First-principles data

cubic Laves phase LaAl2 (Fd-3m) by MACE-MPA-0 (machine-learned potential) => average volume per atom 22.4 Å³ per atom
V2MoGe2 (P4/mbm), +2% biaxial strain in the (110) plane by HSEsol => calculated band gap E_g 0.00 eV
Hf2Al2C3 (C2/m, no. 12) by r2SCAN => lattice parameter along the a axis 10.81 Å, cell length b 3.235 Å, lattice parameter c 5.288 Å, density 8.432 g/cc, avg. NN distance r_NN 2.078 Å, ∠(a, c) of the conventional cell 107.8 degrees
Ir8Ni3 (C2/m), at 5 GPa by r2SCAN => average volume per atom 13.2 Å³ per atom
Lu4Sb3Se (Pmm2, no. 25) by PET-OMat-S (machine-learned potential) => ΔE_f -1.12 eV/atom
RhFeNi2O6 (R3), R3 order with 50% unlike pairs by r2SCAN => electronic DOS in a window of about ±0.4 eV centered on the Fermi energy 0.342 states/eV per atom, spin polarisation in the vicinity of the Fermi level 89.96 %, largest local spin magnetic moment μ_spin 4.000 μ_B, total energy with respect to the R3 configuration with 100% unlike-atom pairs 3.740 meV atom⁻¹
PbS (Cmcm, no. 63) by rVV10 => calculated direct gap E_g,dir 1.038 eV; vs experiment: PbS (rocksalt, Fm-3m): smallest direct gap 0.41 eV (300 K)
BeCaO2 (I-42d, no. 122) by r2SCAN => B_0 138 GPa
ordered Nb0.8Ta0.2W (P4/mmm, no. 123) by v2-sregTM => R(589 nm) 54.08 %, n(589 nm) 3.061, n(193 nm) 1.046, absorption index k at 193 nm 3.040
IrCo2PtSi4 (Pmmm, no. 47) by PBEsol => electronic DOS in a window of about ±0.2 eV centered on the Fermi energy 0.577 states/eV per atom, spin polarisation in the vicinity of the Fermi level -6.04 %, largest local spin magnetic moment μ_spin 0.457 μ_B
SrZn5Se6 (C2/m) by PBEsol => ΔE_f -0.65 eV/atom
FeCo5Al4 (P4/mmm), at 15 GPa by PET-OMat-S (machine-learned potential) => average volume per atom 10.8 Å³ per atom
MnCdS2 (P-4m2, no. 115) by rev-vdW-DF2 (remark: not the ground state) => electron effective mass 0.19 mₑ
Zn2AgGaSe4 (Amm2, no. 38) by r2SCAN => R(589 nm) 23.71 %, n(589 nm) 2.847, absorption index k at 589 nm 0.357, n(193 nm) 2.248, absorption index k at 193 nm 2.009
Sr2Au10AlGa (P-4m2, no. 115), ε = -3% along [001], all other strain components zero by PBEsol (remark: doubtful) => E_strained − E_unstrained 12.16 meV atom⁻¹
BaC2 (C2/c, no. 15) by HSE12s => calculated band gap E_g 3.27 eV